First-principles data

Calculations on Li4 O6 Pb1 Sn1 (#5) with r2SCAN meta-GGA yield an electrons per atom (filled shells, Pb 6s) of 0.9, a band centre from the valence band top (filled shells, Pb 6s) of -6.67 eV, an electrons per atom (filled shells, Pb 6p) of 0.9, a band centre from the valence band top (filled shells, Pb 6p) of -3.09 eV, an electrons per atom (filled shells, Sn 5s) of 0.7 and a band centre from the valence band top (filled shells, Sn 5s) of -5.52 eV. Calculations on N12 Rb2 Zn1 (#29) with r2SCAN meta-GGA yield an electrons per atom (filled shells, Rb 4p) of 6.0, a band centre from the valence band top (filled shells, Rb 4p) of -9.41 eV, an electrons per atom (filled shells, Zn 3d) of 9.9, a band centre from the valence band top (filled shells, Zn 3d) of -5.03 eV, an electrons per atom (filled shells, N 2p) of 3.3 and a band centre from the valence band top (filled shells, N 2p) of -4.20 eV. Calculations on Ca2MnTaO6 (P-1) with r2SCAN+U yield an electrons per atom (filled shells, Mn 3d) of 4.9, a band centre from the valence band top (filled shells, Mn 3d) of -3.77 eV, an electrons per atom (filled shells, Ta 5d) of 2.4, a band centre from the valence band top (filled shells, Ta 5d) of -4.70 eV, an electrons per atom (filled shells, O 2p) of 5.1 and a band centre from the valence band top (filled shells, O 2p) of -3.23 eV. With r2SCAN+rVV10, we obtain for Cs1 K1 Sb2 Sn2 (#156) an electrons per atom (filled shells, Cs 5p) of 5.9, a band centre from the valence band top (filled shells, Cs 5p) of -10.13 eV, an electrons per atom (filled shells, K 3p) of 6.0, a band centre from the valence band top (filled shells, K 3p) of -15.14 eV, an electrons per atom (filled shells, Sn 5s) of 1.6 and a band centre from the valence band top (filled shells, Sn 5s) of -6.99 eV. Calculations on Ba2AuZn6Ga (C2/m) with r2SCAN meta-GGA yield an electrons per atom (filled shells, Ga 4s) of 1.6, a band centre from the Fermi level (filled shells, Ga 4s) of -6.47 eV, an electrons per atom (filled shells, Ga 4p) of 3.7 and a band centre from the Fermi level (filled shells, Ga 4p) of -2.66 eV. Calculations on LaCo2SbAs (P4/nmm) with r2SCAN meta-GGA yield an electrons per atom (filled shells, La 5d) of 2.3, a band centre from the Fermi level (filled shells, La 5d) of -2.93 eV, an electrons per atom (filled shells, La 4f) of 0.2, a band centre from the Fermi level (filled shells, La 4f) of -1.80 eV, an electrons per atom (filled shells, Co 3d) of 7.9 and a band centre from the Fermi level (filled shells, Co 3d) of -1.77 eV. With r2SCAN+rVV10, we obtain for Br1 I1 Sn1 (#156) an electrons per atom (filled shells, Sn 5s) of 2.0, a band centre from the valence band top (filled shells, Sn 5s) of -5.18 eV, an electrons per atom (filled shells, Sn 5p) of 1.6, an electrons per atom (filled shells, I 5p) of 5.2, a band centre from the valence band top (filled shells, I 5p) of -1.95 eV and an electrons per atom (filled shells, Br 4p) of 5.3. Calculations on K4 P2 Zn1 (#166) with r2SCAN+rVV10 yield an electrons per atom (filled shells, K 3p) of 6.0, a band centre from the valence band top (filled shells, K 3p) of -14.32 eV, an electrons per atom (filled shells, Zn 3d) of 9.9, a band centre from the valence band top (filled shells, Zn 3d) of -6.62 eV, an electrons per atom (filled shells, P 3p) of 4.7 and a band centre from the valence band top (filled shells, P 3p) of -0.85 eV. Calculations on Ca2 In3 Sn1 (#25) with r2SCAN meta-GGA yield an electrons per atom (filled shells, Sn 5p) of 3.1 and a band centre from the Fermi level (filled shells, Sn 5p) of -2.77 eV. With r2SCAN+U, we obtain for K2 Mn1 O8 Sn3 (#160) an electrons per atom (filled shells, K 3p) of 6.0, a band centre from the valence band top (filled shells, K 3p) of -13.32 eV, an electrons per atom (filled shells, Mn 3d) of 5.2, a band centre from the valence band top (filled shells, Mn 3d) of -2.37 eV, an electrons per atom (filled shells, Sn 5s) of 0.7 and a band centre from the valence band top (filled shells, Sn 5s) of -7.45 eV. With r2SCAN meta-GGA, we obtain for B1 Na3 O7 P1 Sb1 (#11) an electrons per atom (filled shells, Sb 5s) of 1.6, a band centre from the valence band top (filled shells, Sb 5s) of -6.19 eV, an electrons per atom (filled shells, Sb 5p) of 1.5, a band centre from the valence band top (filled shells, Sb 5p) of -4.13 eV, an electrons per atom (filled shells, B 2p) of 1.1 and a band centre from the valence band top (filled shells, B 2p) of -4.37 eV. Calculations on Y6GaSb2 (P-62m) with r2SCAN+rVV10 yield an electrons per atom (filled shells, Y 4d) of 2.1, a band centre from the Fermi level (filled shells, Y 4d) of -1.92 eV, an electrons per atom (filled shells, Ga 4s) of 1.1, a band centre from the Fermi level (filled shells, Ga 4s) of -6.50 eV, an electrons per atom (filled shells, Ga 4p) of 2.6 and a band centre from the Fermi level (filled shells, Ga 4p) of -1.75 eV. With r2SCAN meta-GGA, we obtain for Te1 Ti1 (#109) an electrons per atom (filled shells, Ti 3d) of 3.1, a band centre from the Fermi level (filled shells, Ti 3d) of -1.98 eV, an electrons per atom (filled shells, Te 5s) of 1.7, a band centre from the Fermi level (filled shells, Te 5s) of -12.68 eV, an electrons per atom (filled shells, Te 5p) of 4.4 and a band centre from the Fermi level (filled shells, Te 5p) of -4.45 eV. Calculations on As3 Cu2 Mg3 O12 (#15) with r2SCAN+U yield an electrons per atom (filled shells, O 2p) of 5.1 and a band centre from the valence band top (filled shells, O 2p) of -3.98 eV. With r2SCAN meta-GGA, we obtain for Al1 Mn2 Nb1 (#225) an electrons per atom (filled shells, Mn 3d) of 5.7, a band centre from the Fermi level (filled shells, Mn 3d) of -2.62 eV, an electrons per atom (filled shells, Nb 4d) of 4.5, a band centre from the Fermi level (filled shells, Nb 4d) of -2.35 eV, an electrons per atom (filled shells, Al 3p) of 2.7 and a band centre from the Fermi level (filled shells, Al 3p) of -3.02 eV. Calculations on La5 Pd1 Sn2 (#55) with r2SCAN meta-GGA yield an electrons per atom (filled shells, Sn 5s) of 1.4, a band centre from the Fermi level (filled shells, Sn 5s) of -6.93 eV, an electrons per atom (filled shells, Sn 5p) of 3.0 and a band centre from the Fermi level (filled shells, Sn 5p) of -1.56 eV.